* Ag4Se in P21/c: r2SCAN+rVV10 magnetic moment per atom 0.00 μB/atom
* SrGeO3 in No. 221: r²SCAN magnetic moment per atom 0.00 μB/atom
* CrKTe2 in No. 227: r2SCAN+rVV10 magnetic moment per atom 0.75 μB/atom
* SnPd3O5 in No. 47: r2SCAN+rVV10 (remark: the magnetic order is undecided) magnetic moment per atom 0.10 μB/atom
* InSi3N5 in No. 33: r²SCAN magnetic moment per atom 0.00 μB/atom
* RuTi2O6 in No. 65: r²SCAN magnetic moment per atom 0.00 μB/atom
* Fe3VScLu in No. 186: r²SCAN magnetic moment per atom 0.45 μB/atom
* OsIrO4 in No. 109: r²SCAN magnetic moment per atom 0.00 μB/atom
* RuO3 in No. 62: r2SCAN+rVV10 magnetic moment per atom 0.00 μB/atom
* V2RuO5 in No. 14: HSE06 magnetic moment per atom 0.25 μB/atom
* AuPd in No. 141: r²SCAN magnetic moment per atom 0.00 μB/atom
* MnTi6Sb in No. 200: GGA-PBEsol magnetic moment per atom 0.20 μB/atom
* Mn2WO7 in P21: r2SCAN+U+rVV10 (remark: the magnetic order is undecided) magnetic moment per atom 0.07 μB/atom
* PtO3H2 in No. 19: r²SCAN magnetic moment per atom 0.00 μB/atom
* PbCuNi2Fe2Y12 in No. 71: r²SCAN magnetic moment per atom 0.00 μB/atom
* PbPdNd2 in No. 31: r²SCAN (remark: 4f moments left out) magnetic moment per atom 0.00 μB/atom
* Zn2KO2F in No. 36: r²SCAN magnetic moment per atom 0.00 μB/atom
* NiYO3 in No. 1: r²SCAN magnetic moment per atom 0.07 μB/atom
* BiTa7P in No. 129: r2SCAN+rVV10 magnetic moment per atom 0.00 μB/atom
* AlIr4MnB2 in No. 166: r²SCAN magnetic moment per atom 0.00 μB/atom
* GaHF4 in No. 14: r2SCAN+rVV10 magnetic moment per atom 0.00 μB/atom
* Fe3NaO5 in No. 58: r2SCAN+U magnetic moment per atom 0.00 μB/atom
* NbCa3O5 in No. 14: HSE06 magnetic moment per atom 0.00 μB/atom
* gamma-Be2BO3F: r²SCAN magnetic moment per atom 0.00 μB/atom